Calculated properties

Q: What does AM05 give for CrSi2 (chromium disilicide) (space group Fm-3m)?
A: The average DOS within approximately ±0.2 eV of the Fermi level is 0.822 states/eV per atom, the Fermi-surface average of vF is 4.161 10⁵ m/s, the spin polarization near EF is -9.91 % and the highest spin moment of any atom is 2.077 μB.

Task: estimate the AM05 result for δ-titanium nitride.
Answer: average DOS within approximately ±0.2 eV of the Fermi level 0.398 states/eV per atom and Fermi-surface average of vF 7.428 10⁵ m/s

Task: estimate the rev-vdW-DF2 result for HfMoS3Te (space group P3m1) (+2% biaxial strain in the (0001) plane).
Answer: average DOS within approximately ±0.2 eV of the Fermi level 0.281 states/eV per atom, strain energy Es 10.47 meV atom⁻¹ and half-trace of the in-plane stress tensor (compression negative) 3.854 GPa

Q: What does GGA-PBEsol give for Mn3Sn (space group P6_3/mmc) (spins ferromagnetic) (remark: doubtful)?
A: The average DOS within approximately ±0.2 eV of the Fermi level is 0.895 states/eV per atom and the spin polarization near EF is 9.60 %.

Q: What does GGA-PBE give for B1 aluminum arsenide?
A: The average DOS within approximately ±0.2 eV of the Fermi level is 0.418 states/eV per atom and the Fermi-surface average of vF is 7.398 10⁵ m/s.

Q: What does PBE+D3(BJ) give for AuCd (space group P6_3/mmc)?
A: The average DOS within approximately ±0.2 eV of the Fermi level is 0.265 states/eV per atom and the Fermi-surface average of vF is 11.23 10⁵ m/s.

Q: What does LDA give for Ti2ZrMoC4 (space group C2/m) (-1.5% biaxial strain in the (001) plane)?
A: The average DOS within approximately ±0.2 eV of the Fermi level is 0.344 states/eV per atom, the strain energy Es is 9.860 meV atom⁻¹ and the half-trace of the in-plane stress tensor (compression negative) is -10.36 GPa.

Q: What does GGA-PBE give for HfVO4 (space group Cmmm)?
A: The average DOS within approximately ±0.2 eV of the Fermi level is 0.537 states/eV per atom, the spin polarization near EF is 100 % and the highest spin moment of any atom is 1.004 μB.